{"formula": "amorphous SiO2 surface bearing 4.1 OH groups per nm²", "case": "reaction HCOOH → O2CH* + H* (by O-H scission, opening one of the surface's Si-O bonds), 1.45 nm² surface unit cell", "xc": "optB88-vdW//r2SCAN+rVV10", "remark": "r2SCAN+rVV10 missed its lab check on barriers; a lower path may exist; one patch of a glass that a learned potential made; the slab has a lower form", "activation barrier (from the adsorbed state) [eV]": 1.18, "transition-state energy (relative to the separated reactants) [eV]": 0.24}
{"formula": "slab of Si(111) whose top-layer atoms are each capped with one H", "case": "etch step (*Si)GeH2(OH) → *SiH + GeH(OH)(g) (GeH(OH) leaving), 1.15 nm² supercell", "xc": "HSE06-D3(BJ)//r2SCAN+rVV10 with a ωB97M-V cluster correction", "remark": "r2SCAN+rVV10 missed its lab check on barriers", "activation barrier [eV]": 1.62, "reverse barrier (from the adsorbed products) [eV]": 0.62, "overall barrier (largest rise from any state to a later one, desorption included) [eV]": 1.62}